DFT results

formula & case & theory & remark & O 1s binding energy shift without final-state effects, relative to the O average in the defect-free film [eV] & O 1s binding energy shift in the initial-state approximation, relative to the same atom without the defect [eV] \\
\hline
a-InGaZnO$_{4}$ (low density, 5.53 g/cc) & O atom (of a hydroxyl; neighbours Ga at 2.09 Å (which has 5 O), In at 2.32 Å (5 O), In at 2.49 Å (6 O); H at 0.982 Å; 0.98 Å from the defect) at interstitial H (charge -1; as a hydroxyl; nearest metals Ga at 2.6 Å, Ga at 2.7 Å, Zn at 2.8 Å, In at 2.9 Å and In at 3.0 Å) & r2SCAN & not checked against measurements; a learned potential made the glass; metals trap two of the electrons, and in HSE06 such forms are almost never as stable as charge +1; includes a lasting rearrangement of the glass; without the cell's charged background, about 0.2 eV higher per unit of positive charge; with the core hole its sign may differ & -0.40 & 0.68 \\